We ran DFT (r2SCAN) on PdPt6Zn2 (C2/m) and found that its C44 is 45.8 GPa, its C55 is 79.0 GPa, its C66 is 57.7 GPa, its C15 is 24.8 GPa, its C25 is -32.1 GPa and its C35 is 25.8 GPa. We ran DFT (r2SCAN) on CsLi2BS3 (Pnma, no. 62) and found that its density-of-states mass of conduction electrons is 2.0 m₀, its effective conduction band density of states (300 K) is 6.9e+19 cm^-3, its splitting between the lowest and second-lowest conduction bands is 0.00 eV, its effective mass of holes is 2.5 m₀, its mh* (DOS) is 2.9 m₀ and its effective density of states in the valence band at 300 K is 1.2e+20 cm^-3. When TaVCrRu (F-43m, no. 216) is calculated with DFT (r2SCAN), the volume-normalized absorption cross section of a small nanosphere in water (400–700 nm) is 9.1 μm²/μm³ and the volume-normalized absorption cross section of a small nanosphere in water (700–1350 nm) is 2.1 μm²/μm³. When Fe5Si (C2/m) is calculated with DFT (r2SCAN), the Drude plasma frequency is 4.90 eV, the rms electron group velocity at EF is 4.90 ×10⁵ m/s, the resistivity–mean free path product (ρλ) is 11.9 ×10⁻¹⁶ Ω m², the smallest principal plasma frequency is 4.46 eV, the ωp,max is 5.15 eV and the resistivity–mean free path product along the best axis is 10.4 ×10⁻¹⁶ Ω m².